According to HSE06, the Bi₄Rh₂Mg (101̄1) surface [R3̄m] (11.6 Å film) (remark: doubtful: it includes the strain energy of another functional's geometry) has a surface energy per unit area of 0.7 J/m2.
At the SevenNet-l3i5 (machine-learned potential) level, the (001) surface of Ca3InN3 [Cmcm] (10.0 Å film) shows a surface energy per unit area of 0.5 J/m2.
According to MACE-MPA-0 (machine-learned potential), the ScSmSi (100) surface [I4/mmm] (8.5 Å film) has a surface energy per unit area of 1.1 J/m2.
According to r2SCAN, the HfMgAs₂ (112̄0) surface [R3̄m] (5.7 Å film) has a surface energy per unit area of 1.4 J/m2.